Computed values

We ran rSCAN on orthorhombic PtSi (Pnma) and found that its DOS within ~0.2 eV of EF is 0.218 states/eV per atom.